First-principles data

MnCo2Sn3 (Cmmm) (+2% biaxial strain in the (100) plane, other dimensions held) was studied in r2SCAN, where its electronic DOS in a window of about ±0.2 eV centered on the Fermi energy equals 0.554 states/eV per atom, its DOS spin polarization near E_F equals -8.57 % and its largest local magnetic moment (spin contribution) equals 3.638 Bohr magnetons. trigonal Zn3Sr2 (P-3m1, No. 164) was studied in PBEsol+D3(BJ), where its electronic DOS in a window of about ±0.2 eV centered on the Fermi energy equals 0.796 states/eV per atom.